Calculated properties

Formula & Space group & Case & Functional & Remark & Result \\
\hline
Ta2MoLi & P4/mmm & - & r2SCAN & - & density ρ 12.00 g/cm³; average distance from each atom to its closest neighbor 2.753 angstrom; unit-cell parameter a 3.250 angstrom; cell parameter along the c axis 6.089 angstrom; average of the 14 shortest interatomic distances from the Li site 2.943 angstrom \\
TaRu2Si & P4/mmm & - & PBEsol & - & Debye temperature from elastic constants 418.7 K \\
Rb4Br3I & Cmmm & - & PBEsol & - & Debye temperature from elastic constants 129.8 K \\
BaCaCdSe3 & Cmcm & - & SevenNet-l3i5 (machine-learned potential) & - & formation enthalpy -1.5 eV per atom \\
LaMoN2 & P4/mmm & - & PBEsol & - & Debye temperature from elastic constants 541.4 K \\
Li2ThBr6 & P-31m & - & HSE06+D3(BJ) & - & C13 8.18 GPa; C33 27.20 GPa; C44 6.44 GPa; Hill-averaged Poisson ratio 0.270 \\
Cu2ZrP2 & P-3m1 & under uniaxial strain of +1.5% in the [0001] direction & PBEsol & - & volume 15 Å3/atom \\
YHSe2 & P21/m & - & LDA & - & volume 22 Å3/atom \\
NiAs-type palladium monotelluride & - & under uniaxial strain of -1.5% in the [0001] direction & v2-sregTM & - & DOS within ~0.2 eV of EF 0.526 states/eV per atom; Fermi velocity averaged over the Fermi surface 5.682 10⁵ m/s \\
GaAl3AsSb3 & P3m1 & +2.4% uniaxial strain along [0001], other dimensions held & r2SCAN & without LO-TO splitting & highest Γ-point phonon frequency 338 1/cm \\
Mg4TaNbN6 & C2 & - & r2SCAN & - & density ρ 6.055 g/cm³; average distance from each atom to its closest neighbor 2.126 angstrom; unit-cell parameter a 5.353 angstrom; unit-cell parameter b 9.257 angstrom; cell parameter along the c axis 5.349 angstrom; interaxial angle β in the conventional cell 109.7 degrees \\
Nb2C & Pnnm & - & PBEsol & - & EPC constant λ 0.313; electronic mean free path ℓ at room temperature 7.755 nm \\
Ba2PtH4 & I4/mmm & - & PBEsol & - & hole effective mass (harmonic mean over directions) 0.704 m_e; arithmetic mean of the Voigt and Reuss shear moduli 14.91 GPa; polycrystalline Young's modulus (Hill) 39.72 GPa; C11 75.86 GPa; C12 25.65 GPa \\
CdPbSe2 & C2/m & - & rev-vdW-DF2 & - & volume 27 Å3/atom \\
CsCl-type rhodium aluminide & - & under uniaxial strain of +1% in the [110] direction & PBEsol+DMFT & - & long-time d-shell moment in the paramagnet (maximum over sites) 0.055 μ_B; largest instantaneous d-shell magnetic moment 1.122 μ_B; quasiparticle mass enhancement factor m*/mb 1.071 \\
TiTaSi2 & Pmc21 & - & HSE06 & doubtful: it includes the strain energy of another functional's geometry & formation enthalpy -0.7 eV per atom \\